Ti2CAs (P63/mmc, no. 194), (10-11) facet / r²SCAN / surface formation energy 1.72 J m-2
Mg2Sn2As3P (C2, no. 5), (30-1) facet / r2SCAN+rVV10 / surface formation energy 0.82 J m-2
SbS (P-3m1) / optB86b-vdW / magnetic moment per atom 0.00 μB per atom
Hg4ZnTe5 (R3m) / HSE (remark: without spin-orbit coupling) / calculated band gap 0.22 eV
orthorhombic Ca2Si (Pnma) / vdW-DF-cx / cell volume per atom 26.6 Å³ per atom
Sc2CoZn (P4/mmm, no. 123) / r²SCAN / bulk modulus 88 GPa
Ga2Se5 (I4/m, no. 87), gap: HSE06, wavelength: 800, thickness: 500 / an independent-particle absorption spectrum (r2SCAN+rVV10, shifted to HSE06's gap) / calculated optical absorption edge minus bandgap 0.07 eV / RI at 800 nm 3.42 / Δn at 800 nm 0.907
Nb3Cl7 (Cmce) / HSE06, with r2SCAN's spin-orbit correction / calculated bandgap of the photodiode absorber 1.40 eV
Sr7In3O2 (I4/mmm, no. 139) / r²SCAN / magnetic moment per atom 0.00 μB per atom
Pr4Mg5Ge6 (Cmc21, no. 36) / HSE (remark: 4f levels left out) / calculated band gap 0.00 eV
Pd4Ag3 (Immm), (017) surface / r²SCAN / surface formation energy 1.25 J m-2
CaMg5Bi4 (P-3m1) / r2SCAN+rVV10 / enthalpy of formation -0.50 eV per atom